Simulation summary

Compound; Space group; experiment; Method; Result
ordered Zn2NI0.5Cl0.5; Pmn21, no. 31; -; r2SCAN+rVV10; formation energy -0.51 eV/atom
MgNi2Sn2; P-3m1; -; r2SCAN meta-GGA; net magnetic moment 0.00 μB/atom
TlCr3O8; C2/m, no. 12; -; r2SCAN meta-GGA; net magnetic moment 0.00 μB/atom
LiCrS2; P63mc; LiCrS2 (ordered NiAs type, P-3m1): density = 3.26 g/cm³ (X-ray density, X-ray diffraction); DFT (PBE); "density 3.27 g/cm³; energy above competing phases 9 meV/atom; cohesive energy 3.98 eV/atom"